Simulation summary

Calculations on Ni at the coincidence interface of Cu(111) with C-terminated 3C-SiC(-1-1-1) (one solute atom per 0.72 nm², matched at 13:9 surface cells, rotated by 13.9°, SiC strained by -1.4% and -1.4%) with r²SCAN (remark: this method missed its lab check; an idealized interface, with no sites tried inside the SiC) yield a change in ideal work of separation per segregant atom, Rice-Wang thermodynamic model, segregant on the Cu fracture surface (negative if embrittling) of 0.07 eV and a solute-induced change in work of separation, with the solute on the Cu side after fracture of 0.02 J m⁻².
With r²SCAN, we obtain for F at the Σ7 (321)[-111] symmetric tilt grain boundary in fcc Cu (one solute atom per 0.96 nm²) (remark: only its sign was checked against measurements) a Rice-Wang change in work of separation per solute atom, solute at its most stable site on either fracture surface (negative if embrittling) of -1.70 eV and a solute-induced change in work of separation, with the solute at its most stable site on either fracture surface of -0.28 J m⁻².
With GGA-PBEsol, we obtain for As-for-Si substitution at the (114)[1-10] symmetric tilt grain boundary in WSi2 with the C11b structure (A = 0.82 nm² per solute) (remark: not checked against measurements) a Rice-Wang embrittlement energy per solute atom, signed negative for embrittlers and positive for cohesion enhancers, solute not redistributed after cleavage of -0.14 eV.
With r²SCAN, we obtain for V at the symmetric [1-100] tilt grain boundary with (11-22) boundary plane in hcp Ru (A = 0.95 nm² per solute) (remark: only its sign was checked against measurements; the host has moments that may be an artifact) a Rice-Wang change in work of separation per solute atom, solute at its most stable site on either fracture surface (negative if embrittling) of -0.33 eV and a solute-induced change in work of separation, with the solute at its most stable site on either fracture surface of -0.06 J m⁻².
Calculations on Cl replacing N at the (11-21) twin boundary in TaN with the WC structure (A = 0.66 nm² per solute) with r²SCAN (remark: not checked against measurements; the host has moments that may be an artifact) yield a Rice-Wang embrittlement energy per solute atom, signed negative for embrittlers and positive for cohesion enhancers, solute not redistributed after cleavage of -4.19 eV, a change in work of separation per unit area (solute left in its as-cleaved position) of -1.02 J m⁻² and an as-cleaved fracture-surface segregation energy relative to substitutional solute in bulk TaN (negative = attractive) of -5.70 eV.
Calculations on interfacial P at coincident Mo(110)/w-AlN(000-1) (N-terminated) (one solute per 0.84 nm² of interface, lattice-matched at 6:5 surface cells with a 19.5° twist, mismatch strain of 1.4% and -0.6% taken up by AlN) with GGA-PBEsol (remark: the same calculation in r2SCAN missed its lab check; an idealized interface, with no sites tried inside the AlN) yield a change in ideal work of separation per segregant atom, Rice-Wang thermodynamic model, segregant on the Mo fracture surface (negative if embrittling) of -0.75 eV.
With RPBE, we obtain for interstitial O at the coincidence interface of tetragonal MoSi2(110) with β-Si3N4(0001) (one solute per 0.53 nm² of interface, lattice-matched at 3:1 surface cells with a 29.9° twist, mismatch strain of 3.1% and 2.8% taken up by Si3N4) (remark: the same calculation in r2SCAN missed its lab check; an idealized interface, with no sites tried inside the Si3N4; the fracture surfaces are metastable; holds only for this coverage, as the guest rebuilds the face; includes a transfer of charge that parted faces wouldn't have) a free-surface minus interface segregation energy per solute atom (Rice-Wang, negative = embrittling), with the solute on the Si3N4 fracture surface of 1.19 eV.
With RPBE, we obtain for Ru substituting for Si at the coincidence interface of tetragonal MoSi2(110) with Ta-terminated WC-type TaN(0001) (one solute atom per 0.71 nm², matched at 4:9 surface cells, rotated by 0.1°, TaN strained by 2.8% and 2.5%) (remark: the same calculation in r2SCAN missed its lab check; an idealized interface, with no sites tried inside the TaN; the conductor would break within itself first) a free-surface minus interface segregation energy per solute atom (Rice-Wang, negative = embrittling), with the solute on the MoSi2 fracture surface of -0.12 eV.
With r²SCAN, we obtain for F-doped Σ11 (113)[1-10] symmetric tilt grain boundary in fcc Au (A = 0.71 nm² per solute) (remark: only its sign was checked against measurements) a Rice-Wang change in work of separation per solute atom, solute at its most stable site on either fracture surface (negative if embrittling) of -1.07 eV and a solute-induced change in work of separation, with the solute at its most stable site on either fracture surface of -0.24 J m⁻².
Calculations on substitutional S on the Cu site at the coincidence-site interface of Al-terminated θ-CuAl2(001) and N-terminated WC-structured TaN(0001) (one solute per 1.08 nm² of interface, lattice-matched at 3:15 surface cells with a 15° twist, mismatch strain of 0.1% and -3.7% taken up by TaN) with GGA-PBEsol (remark: the same calculation in r2SCAN missed its lab check; an idealized interface, with no sites tried inside the TaN; the conductor would break within itself first; the fracture surfaces are metastable) yield a free-surface minus interface segregation energy per solute atom (Rice-Wang, negative = embrittling), with the solute on the CuAl2 fracture surface of -0.90 eV.
Calculations on interfacial Zn at coincident Mo(110)/Ru(0001) (one solute atom per 1.05 nm², with Ru strained 3% and 0.9% to fit a 15:16 surface-cell match at 24.7° rotation) with GGA-PBEsol (remark: the same calculation in r2SCAN missed its lab check; an idealized interface, with no sites tried inside the Ru) yield a change in ideal work of separation per segregant atom, Rice-Wang thermodynamic model, segregant on the Ru fracture surface (negative if embrittling) of -0.40 eV.
With r²SCAN, we obtain for Co_Si at the coincidence-site interface between C54 TiSi2(001) and TiN(111) terminated by Ti (1 solute atom/1.38 nm², supercell matching 7:19 surface cells, rotation θ = 4.2°, ε(TiN) = -3.1%, -3.6%, with a < b < c) (remark: this method missed its lab check; an idealized interface, with no sites tried inside the TiN; may depend strongly on the coverage; the host has moments that may be an artifact; the interface was relaxed in a higher electronic state; the conductor would break within itself first) a free-surface minus interface segregation energy per solute atom (Rice-Wang, negative = embrittling), with the solute on the TiSi2 fracture surface of -0.36 eV and a ΔW_sep (solute on the TiSi2 fracture surface) of -0.04 J m⁻².
With r²SCAN, we obtain for Ru substituting for Sc at the coincidence interface of Al3Sc(111) with Ta-terminated WC-type TaN(0001) (one solute per 0.87 nm² of interface, lattice-matched at 1:4 surface cells with a 0° twist, mismatch strain of -1.6% and -1.6% taken up by TaN) (remark: this method missed its lab check; an idealized interface, with no sites tried inside the TaN; the host has moments that may be an artifact; the conductor would break within itself first) a free-surface minus interface segregation energy per solute atom (Rice-Wang, negative = embrittling), with the solute on the Al3Sc fracture surface of -0.17 eV and a ΔW_sep (solute on the Al3Sc fracture surface) of -0.03 J m⁻².
With r²SCAN, we obtain for Ti substituting for Ni at the coincidence interface of NiAl(110) with bcc Ta(110) (one solute atom per 0.70 nm², matched at 2:3 surface cells, rotated by 0°, Ta strained by 0.1% and 0.1%) (remark: this method missed its lab check; an idealized interface, with no sites tried inside the Ta; the conductor would break within itself first) a free-surface minus interface segregation energy per solute atom (Rice-Wang, negative = embrittling), with the solute on the NiAl fracture surface of -0.06 eV and a ΔW_sep (solute on the NiAl fracture surface) of -0.01 J m⁻².
With r²SCAN, we obtain for interstitial N at the Si-terminated CoSi2(111)/Ti(0001) coincidence interface (one solute atom per 0.86 nm², with Ti strained -2.2% and -2.2% to fit a 7:12 surface-cell match at 10.9° rotation) (remark: this method missed its lab check; an idealized interface, with no sites tried inside the Ti; the partner has distorted; the fracture surfaces are metastable; the host has moments that may be an artifact; the interface was relaxed in a higher electronic state; the conductor would break within itself first) a free-surface minus interface segregation energy per solute atom (Rice-Wang, negative = embrittling), with the solute on the CoSi2 fracture surface of 4.10 eV and a ΔW_sep (solute on the CoSi2 fracture surface) of 0.77 J m⁻².
With GGA-PBEsol, we obtain for lanthanum at the Σ7 (321)[-111] symmetric tilt grain boundary in body-centered cubic molybdenum (A = 0.93 nm² per solute) (remark: only its sign in r2SCAN was checked against measurements) a Rice-Wang change in work of separation per solute atom, solute at its most stable site on either fracture surface (negative if embrittling) of -2.51 eV.